Task: estimate the r2SCAN meta-GGA result for Li3HgN [Pm-3m, #221].
Answer: magnetic moment 0.0 μB/atom

Task: estimate the derived from diffusion Monte Carlo on cohesion (with LDA's fixed nodes) and from the RPA on formation and cohesion (on r2SCAN's orbitals) result for ordered CaSe0.2S0.8 [I4/mmm, #139].
Answer: RPA underbinding in the cohesive energy 0.24 eV per atom

Q: What does GLLB-SC give for rutile TiO2 [P42/mnm, #136]?
A: The electronic band gap (DFT, GLLB-SC) is 3.81 eV.
As measured, it has a band gap of 3.03 eV (rutile, direct forbidden).

Task: estimate the AFQMC on cohesion (against r2SCAN) result for tetragonal SrSnO3 [I4/mcm].
Answer: AFQMC correction to E_coh -0.01 eV per atom

Task: estimate the r2SCAN meta-GGA result for the (10-11) surface of Zr2GaN [P63/mmc].
Answer: work function Φ 3.8 eV

Task: estimate the r2SCAN+DMFT at 600 K with a fixed double counting, paramagnetic result for FeCoAs4 [P2/m].
Answer: DMFT gap in the paramagnetic phase 0.0 eV, largest DMFT instantaneous on-site magnetic moment (z component) 1.63 μB and maximum persistent local magnetic moment along one axis in the paramagnetic state (DMFT) 0.40 μB

Q: What does r2SCAN meta-GGA give for Sr2AlO3F [P4/nmm, #129]?
A: The compression modulus is 118 GPa.

Q: What does HSE06 hybrid DFT give for CaAgF5 [P-1, #2] (remark: the magnetic order is undecided)?
A: The largest atom-resolved magnetic moment is 1.05 μB and the magnetization is 0.00 T.